- cubic Rh (Fm-3m, #225), (111) cleavage through a layer of substitutional Hf on Rh sites, 4.0 Hf per nm² or 1 per 4 primitive cells of the plane, neutral cell, cut between atomic planes 2.19 Å apart: r2SCAN (remark: r2SCAN probably overstates the clean faces' magnetism) traction at a rigid opening displacement of 2.2 Å 5.49 GPa
- rhombohedral Al2O3 (R-3c, #167), cleavage fracture on (01-11) planes, corundum-type structure, a corrugated cut whose sides interlock by 0.44 Å, with O outermost on both sides: r2SCAN (remark: this cut was chosen for its relaxed work, and a flat one may break fewer bonds) traction at a rigid opening displacement of 0.15 Å 31.0 GPa, traction at a rigid opening displacement of 0.3 Å 45.1 GPa, traction at a rigid opening displacement of 0.45 Å 49.4 GPa, traction at a rigid opening displacement of 0.6 Å 48.1 GPa, traction at a rigid opening displacement of 0.8 Å 42.2 GPa, traction at a rigid opening displacement of 1.05 Å 32.9 GPa